Calculated properties

Crystal, Case, Method, Remark, Result
a-SiO₂ (4.1 OH/nm²), "surface O atom (bonded to H and Si, and to Ti of the adsorbate; donating an H bond to O; 0.6 Å below the adsorbate-free surface's top heavy atom) beside intact adsorbed TiF4, coverage 0.69 per nm²", HSE06 ΔSCF on r2SCAN+rVV10 geometries, "its lab check passed, but had no case like this; one small patch, and a learned potential made the glass; the surface is metastable, as it has a lower form", O 1s XPS binding energy referred to the vacuum level of the surface before adsorption and calibrated to a single measured peak 538.58 eV; O 1s core-level shift with respect to the substrate line 0.41 eV
"hydroxylated monoclinic HfO₂(1̄11) surface (2.3 terminal OH/nm², 2.3 bridging OH/nm²)", "surface O atom (bonded to H and Hf, and to Ta of the adsorbate; 0.1 Å above the adsorbate-free surface's top heavy atom) beside intact adsorbed Ta(NMe2)5, coverage 0.76 per nm²", r2SCAN ΔSCF on r2SCAN+rVV10 geometries, "its lab check passed, but had no case like this; at best metastable, as a reacted form is lower", O 1s XPS binding energy referred to the vacuum level of the surface before adsorption and calibrated to a single measured peak 535.94 eV; O 1s core-level shift with respect to the substrate line 0.74 eV; initial-state contribution to the substrate-referenced oxygen 1s binding-energy shift 0.09 eV; O 1s final-state shift vs. the substrate line 0.65 eV
pristine α-Al₂O₃(0001), "surface O atom (bonded to 3 Al, and to Hf of the adsorbate; level with the adsorbate-free surface's top heavy atom; one of 3 alike) beside intact adsorbed HfI4, coverage 0.73 per nm²", PBEsol ΔSCF on r2SCAN+rVV10 geometries, "its lab check passed, but had no case like this; at best metastable, as a reacted form is lower", O 1s XPS binding energy referred to the vacuum level of the surface before adsorption and calibrated to a single measured peak 536.41 eV; O 1s core-level shift with respect to the substrate line 0.95 eV
bare RuAl(110), "O atom (bonded to C and Al, and to Al of the surface) of intact adsorbed AlMe2(OiPr), coverage 1.00 per nm²", PBEsol ΔSCF on r2SCAN+rVV10 geometries, "its lab check passed, but had no case like this; at best metastable, as a reacted form is lower", O 1s core-electron binding energy (CEBE) from EF on a scale anchored to one measured line 531.66 eV
adsorbate-free Ir(111), "O atom (bonded to Mo, and to Ir of the surface) of intact adsorbed MoO2Cl2, coverage 0.98 per nm²", RPBE ΔSCF on r2SCAN+rVV10 geometries, "its lab check passed, but had no case like this; partly dissociated, with a bond stretched by over 18%; at best metastable, as a reacted form is lower", O 1s core-electron binding energy (CEBE) from EF on a scale anchored to one measured line 529.72 eV
clean anatase TiO₂(101) surface, "surface O atom (bonded to 3 Ti, and to Hf of the adsorbate; 1.2 Å below the adsorbate-free surface's top heavy atom; one of 2 alike) beside the adsorbed product of the step HfCl3* → HfCl2* + Cl* (earlier: HfCl4 dissociates at its bond to Cl), coverage 0.86 per nm²", PBEsol ΔSCF on r2SCAN+rVV10 geometries, "its lab check passed, but had no case like this; the product may have lower forms", O 1s XPS binding energy referred to the vacuum level of the surface before adsorption and calibrated to a single measured peak 535.92 eV; O 1s core-level shift with respect to the substrate line 0.25 eV
a-InGaZnO₄ (6.9 OH/nm²), "surface O atom (bonded to H and Ga, and to Hf of the adsorbate; 0.8 Å above the adsorbate-free surface's top heavy atom) beside the adsorbed product of the step O-H* + HfCl4 → O-HfCl3* + HCl, coverage 0.86 per nm²", HSE06 ΔSCF on r2SCAN+rVV10 geometries, "its lab check passed, but had no case like this; one small patch, and a learned potential made the glass; the surface is metastable, as it has a lower form; the product may have lower forms", O 1s XPS binding energy referred to the vacuum level of the surface before adsorption and calibrated to a single measured peak 537.89 eV; O 1s core-level shift with respect to the substrate line 3.35 eV
"hydroxylated wurtzite ZnO(0001), with 5.6 bridging OH per nm²", "surface O atom (bonded to H and 2 Zn; accepting an H bond from O, donating an H bond to O; 0.2 Å above the adsorbate-free surface's top heavy atom; one of 2 alike) beside intact adsorbed EtOH, coverage 0.92 per nm²", r2SCAN ΔSCF on r2SCAN+rVV10 geometries, "the slab has an unscreened polarization field; the slab's own field lowers the top's lines by roughly 0.2 eV against the substrate's; at best metastable, as a reacted form is lower; a bond of the surface opens", O 1s XPS binding energy referred to the vacuum level of the surface before adsorption and calibrated to a single measured peak 533.96 eV; O 1s core-level shift with respect to the substrate line 0.68 eV; initial-state contribution to the substrate-referenced oxygen 1s binding-energy shift -0.25 eV